* FeNiB2, film with its surfaces parallel to the (010) planes, about 7 Å thick (on the ordered crystal's own axes): DFT-PBEsol cell parameter a 2.990 Å, lattice constant b 7.264 Å, mean nearest-neighbour distance 1.925 Å, out-of-plane distance between the outermost atoms 5.720 Å
* CaMg2I6 (space group C2/m): PBE+D3 hole effective mass (harmonic mean over directions) 0.639 m0
* FeB-type HfSi (space group Pnma), Ta substituting for Hf, 1 in 16: DFT-PBE energy of substitution 0.8 eV
* (110) NaCl-type LaSe surface, 4.3 Å film: DFT-PBE work function φ 2.1 eV